Simulation summary

compound  space group  case  method  result
FeCo3Al2  P-3m1  (0001) surface  r2SCAN meta-GGA  surface energy 2.5 J/m2
AuGdTe2  P3m1  -  r2SCAN meta-GGA  formation energy -1.0 eV/atom
O4Ti3  I4/mmm  -  r2SCAN+DMFT at 600 K with a fixed double counting  magnetic ions' share of the states at the poorer edge of the gap by DMFT, taken as 0 if there is no gap or a wide band sets it 0.00 %
low-pressure BMg3N3  -  -  r2SCAN+rVV10  calculated band gap 1.8 eV